First-principles data

formula  symmetry  system  method  remark  result
amorphous indium-zinc oxide (1:1 In:Zn)  -  H atom (neighbours Zn at 1.70 Å (which has 5 O), In at 2.07 Å (4 O), In at 2.43 Å (5 O); nearest O at 2.40 and 2.41 Å) with the most spin in its sphere at interstitial H (charge 0; as H on metal; nearest metals Zn at 1.7 Å, In at 2.1 Å, In at 2.4 Å, In at 3.0 Å and In at 3.3 Å)  DFT-r2SCAN  a learned potential made the glass; the structure isn't a minimum in HSE06; this form is never the stable one in HSE06  isotropic ¹H hyperfine coupling 616 MHz; principal ¹H hyperfine value (smallest in size) 613 MHz; principal ¹H hyperfine value (middle in size) 616 MHz; principal ¹H hyperfine value (largest in size) 619 MHz
unimolecular decomposition of the free MoO2I cation to I + MoO2⁺  -  -  ωB97M-V//ωB97X-D3(BJ)  not checked against measurements  dissociation energy at 0 K 2.57 eV
SiI2CH2CHCH2(ads) → CH2CHCH2(ads) + SiI2(ads) on NiSi2(111) with Si termination  -  -  rev-vdW-DF2  a reactant or product has no intact minimum; further bonds break past the saddle  C-Si distance in the transition state (breaking bond) 2.47 Å; magnitude of the transition state's imaginary frequency (rigid slab) 137 cm-1; net Bader charge on the adsorbate in the transition state -0.56 e; zero-point correction to the forward barrier -0.05 eV
CH3 overlayer on ZrSi2(021) (Si termination, c < a < b)  -  slab area 0.92 × 10⁻¹⁴ cm² per cell  r²SCAN+rVV10//rev-vdW-DF2  not checked against measurements; the surface itself rearranges; at best metastable in rev-vdW-DF2; may be far too high, as forms that rebuild the surface were set aside  mean adsorption energy per adsorbate (negative if bound) (12.0 per nm²) -1.65 eV
the gas-phase dissociation ZrOCl2⁺ → ZrOCl⁺ + Cl  -  -  ωB97M-V//ωB97X-D3(BJ)  not checked against measurements  dissociation energy at 0 K 1.64 eV
monoclinic HfO2 (P21/c) missing 1.56% of its O atoms, with the resulting vacancies uncompensated  -  lattice-matched to the (001) plane of the polar phase at 0% biaxial strain, in its own lowest-energy orientation, Hf32O63 supercell  DFT-PBEsol  not checked against measurements  shortest edge of the pseudocubic cell 5.017 Å; middle edge of the pseudocubic cell 5.227 Å; longest edge of the pseudocubic cell 5.248 Å
clean NiSi(010) (Pnma setting, b the shortest axis)  -  surface Ni atom (bonded to 4 Si, and to Si of the adsorbate; level with the adsorbate-free surface's top heavy atom) beside reacted Si2H6 (split into H4Si2 (on Ni) and 2 × H (on Si)), adsorbate coverage of 0.89 per nm²  RPBE ΔSCF on r²SCAN+rVV10 geometries  its lab check passed, but had no case like this; the thin slab distorts; the surface is metastable, as it has a lower form; its calibration, in a metal, may not carry over; other products may be lower  core-level Ni 2p3/2 binding energy (from the Fermi level, calibrated to one measured line) 853.29 eV
polar orthorhombic (space group No. 29) HfO2 co-substituted with Al (12.5% of cation sites) and Ti (6.25% of cation sites) plus compensating O-site vacancies (3.12% of O sites)  -  stress-free, one Hf26Al4Ti2O62 SQS, monodomain, 1 = long axis, 3 = polarization direction with fluorite as the nonpolar reference  DFT (LDA)  not checked against measurements  elastic constant C44 67 GPa; elastic constant C55 46 GPa; elastic constant C66 93 GPa
clean (111) surface of platinum  -  reaction HfCpCl3 → Hf(C5H5)Cl2* + Cl* (HfCpCl3 = trichloro(cyclopentadienyl)hafnium), 1.07 nm² of surface per supercell  rev-vdW-DF2//r²SCAN+rVV10  r2SCAN+rVV10 missed its lab check on barriers; its electronic state is in doubt  activation barrier (from the adsorbed state) 0.22 eV; transition-state energy (relative to the separated reactants) -1.26 eV
rhombohedral Zr3Pd4  R-3  after r2SCAN structural relaxation  r²SCAN with spin–orbit coupling  -  product ρλ of resistivity and mean free path (constant mean free path, along a) 27.0 ×10⁻¹⁶ Ω m²; product ρλ of resistivity and mean free path (constant mean free path, along c) 15.1 ×10⁻¹⁶ Ω m²; product ρλ of resistivity and mean free path (constant mean free path, from the conductivity's mean over directions) 21.4 ×10⁻¹⁶ Ω m²
the gas-phase reaction CoCl(CO)4 → CoCl(CO)3 + CO  -  -  ωB97M(2)//PBE0-D3(BJ)  this method missed its lab check; far from the other functionals; a ground state's spin is unsure  bond dissociation enthalpy at 298 K 161.6 kJ/mol
hydroxylated MgO(111), with 13.1 bridging OH per nm²  -  O atom (bonded to O of the surface; accepting 2 H bonds from O) of adsorbed atomic O, coverage 1.09 per nm²  r²SCAN ΔSCF on r²SCAN+rVV10 geometries  at best metastable, as a reacted form is lower; less sure, as electrons probably drifted into a level that the hole pulls down  core-level O 1s binding energy (from the vacuum level of the adsorbate-free surface, calibrated to one measured line) 533.79 eV; core-level O 1s binding-energy shift (relative to the substrate's own line) 1.56 eV; final-state (screening) part of the O 1s shift (relative to the substrate's own line) 0.02 eV